Simulation summary

Calculations on Nb2VFe5B2 (space group P4/mbm) with r2SCAN meta-GGA yield a modulus of rigidity (G) of 138 GPa, an E-modulus of 331 GPa, a Poisson ratio of 0.20, a density of 8.10 g/cm3, a B of 176 GPa and an AU of 0.45. Calculations on Sc5TeSe5 (space group C2/m) with r2SCAN meta-GGA yield a modulus of rigidity (G) of 43.9 GPa, an E-modulus of 109 GPa, a Poisson ratio of 0.24, a density of 4.92 g/cm3, a B of 68.9 GPa and an AU of 0.73.